Simulation summary

At the r2SCAN level, GaCl2F (space group P6_3/m) shows a CB to CB+1 separation ΔE at the CBM k-point of 0.68 eV, a closest approach in energy of the top valence band to the next lower band around the VBM of 0.00 eV, a hole effective mass in the lightest direction of 10.01 m0, a largest principal effective mass of holes of 19.36 m0, a depth of the highest opposite-spin valence state below the valence band maximum of 0.00 eV and an energy separation between the highest and second-highest valence bands at the VBM k-point of 0.00 eV.

At the r2SCAN level, barium monoxide (space group P6_3/mmc) shows a CB to CB+1 separation ΔE at the CBM k-point of 2.63 eV, a closest approach in energy of the top valence band to the next lower band around the VBM of 0.16 eV, a hole effective mass in the lightest direction of 1.12 m0, a largest principal effective mass of holes of 1.70 m0, a depth of the highest opposite-spin valence state below the valence band maximum of 0.00 eV and an energy separation between the highest and second-highest valence bands at the VBM k-point of 0.53 eV.

At the r2SCAN+rVV10 level, KNa3Sr2Te2I4 (space group C2/m) shows a CB to CB+1 separation ΔE at the CBM k-point of 0.13 eV, a closest approach in energy of the top valence band to the next lower band around the VBM of 0.00 eV, a hole effective mass in the lightest direction of 0.39 m0, a largest principal effective mass of holes of 40.5 m0, a depth of the highest opposite-spin valence state below the valence band maximum of 0.00 eV and an energy separation between the highest and second-highest valence bands at the VBM k-point of 0.26 eV.

According to r2SCAN+rVV10, Sn3(SO4)2(SeO4)4 (space group P2_1/c) has a CB to CB+1 separation ΔE at the CBM k-point of 0.82 eV, a closest approach in energy of the top valence band to the next lower band around the VBM of 0.00 eV, a hole effective mass in the lightest direction of 13.31 m0, a depth of the highest opposite-spin valence state below the valence band maximum of 0.00 eV and an energy separation between the highest and second-highest valence bands at the VBM k-point of 0.05 eV.

At the r2SCAN level, Be2Si2C3 (space group I-4m2) shows a CB to CB+1 separation ΔE at the CBM k-point of 2.52 eV, a closest approach in energy of the top valence band to the next lower band around the VBM of 0.00 eV, a hole effective mass in the lightest direction of 0.48 m0, a largest principal effective mass of holes of 0.69 m0, a depth of the highest opposite-spin valence state below the valence band maximum of 0.00 eV and an energy separation between the highest and second-highest valence bands at the VBM k-point of 1.00 eV.

According to r2SCAN+rVV10, Ga3Al2O6(AsO4) (space group R-3) has a CB to CB+1 separation ΔE at the CBM k-point of 0.97 eV, a closest approach in energy of the top valence band to the next lower band around the VBM of 0.46 eV, a hole effective mass in the lightest direction of 4.07 m0, a depth of the highest opposite-spin valence state below the valence band maximum of 0.00 eV and an energy separation between the highest and second-highest valence bands at the VBM k-point of 0.87 eV.

According to r2SCAN+rVV10, Sc2AlSb3O12 (space group P2_1/c) has a CB to CB+1 separation ΔE at the CBM k-point of 1.09 eV, a closest approach in energy of the top valence band to the next lower band around the VBM of 0.00 eV, a hole effective mass in the lightest direction of 1.58 m0, a largest principal effective mass of holes of 2.53 m0, a depth of the highest opposite-spin valence state below the valence band maximum of 0.00 eV and an energy separation between the highest and second-highest valence bands at the VBM k-point of 0.18 eV.

According to r2SCAN, LiGaS2 (space group P3m1) has a CB to CB+1 separation ΔE at the CBM k-point of 4.04 eV, a closest approach in energy of the top valence band to the next lower band around the VBM of 0.00 eV, a hole effective mass in the lightest direction of 1.23 m0, a depth of the highest opposite-spin valence state below the valence band maximum of 0.00 eV and an energy separation between the highest and second-highest valence bands at the VBM k-point of 0.00 eV.

At the r2SCAN+rVV10 level, Ba2PbMoO6 (space group P21/c) shows a CB to CB+1 separation ΔE at the CBM k-point of 0.12 eV, a closest approach in energy of the top valence band to the next lower band around the VBM of 0.00 eV, a hole effective mass in the lightest direction of 0.36 m0, a largest principal effective mass of holes of 0.54 m0, a depth of the highest opposite-spin valence state below the valence band maximum of 0.00 eV and an energy separation between the highest and second-highest valence bands at the VBM k-point of 0.00 eV.

At the r2SCAN+rVV10 level, Cs2PrTe2I (space group P-3m1) shows a CB to CB+1 separation ΔE at the CBM k-point of 1.75 eV, a closest approach in energy of the top valence band to the next lower band around the VBM of 0.00 eV, a hole effective mass in the lightest direction of 0.50 m0, a depth of the highest opposite-spin valence state below the valence band maximum of 0.00 eV and an energy separation between the highest and second-highest valence bands at the VBM k-point of 0.00 eV.

At the r2SCAN level, Y2AgAlO5 (space group P-6m2) shows a CB to CB+1 separation ΔE at the CBM k-point of 1.46 eV, a closest approach in energy of the top valence band to the next lower band around the VBM of 0.45 eV, a hole effective mass in the lightest direction of 2.45 m0, a largest principal effective mass of holes of 21.7 m0, a depth of the highest opposite-spin valence state below the valence band maximum of 0.00 eV and an energy separation between the highest and second-highest valence bands at the VBM k-point of 0.45 eV.

According to r2SCAN+rVV10, CdBrCl (space group Pnma) has a CB to CB+1 separation ΔE at the CBM k-point of 1.12 eV, a closest approach in energy of the top valence band to the next lower band around the VBM of 0.00 eV, a hole effective mass in the lightest direction of 1.27 m0, a largest principal effective mass of holes of 6.02 m0, a depth of the highest opposite-spin valence state below the valence band maximum of 0.00 eV and an energy separation between the highest and second-highest valence bands at the VBM k-point of 0.06 eV.

At the r2SCAN+rVV10 level, LiPrO2 (space group P2_1/c) shows a CB to CB+1 separation ΔE at the CBM k-point of 1.22 eV, a closest approach in energy of the top valence band to the next lower band around the VBM of 0.13 eV, a hole effective mass in the lightest direction of 0.83 m0, a largest principal effective mass of holes of 7.47 m0, a depth of the highest opposite-spin valence state below the valence band maximum of 0.00 eV and an energy separation between the highest and second-highest valence bands at the VBM k-point of 0.42 eV.

At the r2SCAN+U level, Ba4Mn4MoO3(PO4)(P2O7)3 (space group P1) shows a CB to CB+1 separation ΔE at the CBM k-point of 0.53 eV, a smallest vertical gap to the next band up among states near the conduction band edge of 0.53 eV, an absolute CBM offset between spin channels of 0.00 eV, an energy separation between the highest and second-highest valence bands at the VBM k-point of 0.51 eV, a closest approach in energy of the top valence band to the next lower band around the VBM of 0.50 eV and a depth of the highest opposite-spin valence state below the valence band maximum of 0.00 eV.

At the r2SCAN+rVV10 level, Cs3K(TeO3)2 (space group P-1) shows a CB to CB+1 separation ΔE at the CBM k-point of 0.31 eV, a closest approach in energy of the top valence band to the next lower band around the VBM of 0.09 eV, a hole effective mass in the lightest direction of 1.95 m0, a depth of the highest opposite-spin valence state below the valence band maximum of 0.00 eV and an energy separation between the highest and second-highest valence bands at the VBM k-point of 0.24 eV.

According to r2SCAN+rVV10, CsRb2K(TeO3)2 (space group P-3) has a CB to CB+1 separation ΔE at the CBM k-point of 0.91 eV, a closest approach in energy of the top valence band to the next lower band around the VBM of 0.33 eV, a hole effective mass in the lightest direction of 1.09 m0, a largest principal effective mass of holes of 2.31 m0, a depth of the highest opposite-spin valence state below the valence band maximum of 0.00 eV and an energy separation between the highest and second-highest valence bands at the VBM k-point of 0.53 eV.

According to r2SCAN, SrSnF6 (space group P4_2/m) has a CB to CB+1 separation ΔE at the CBM k-point of 1.06 eV, a closest approach in energy of the top valence band to the next lower band around the VBM of 0.01 eV, a hole effective mass in the lightest direction of 3.05 m0, a largest principal effective mass of holes of 30.47 m0, a depth of the highest opposite-spin valence state below the valence band maximum of 0.00 eV and an energy separation between the highest and second-highest valence bands at the VBM k-point of 0.07 eV.